| compound | case | method | remark | Ir 4f7/2 core-level binding energy relative to E_F (calibrated against one experimental peak) [eV] | Ir 4f7/2 chemical shift referenced to the substrate's own Ir 4f7/2 line [eV] |
|---|---|---|---|---|---|
| 0.25 ML O(fcc)/Ir(111)-(2×2) | surface Ir atom (bonded to 9 Ir, and to F of the adsorbate; 1.3 Å below the adsorbate-free surface's top heavy atom) beside intact adsorbed BF3, 0.98 nm⁻² coverage | PBEsol ΔSCF on r2SCAN+rVV10 geometries | its lab check passed, but had no case like this; a bond of the surface opens | 60.53 | -0.28 |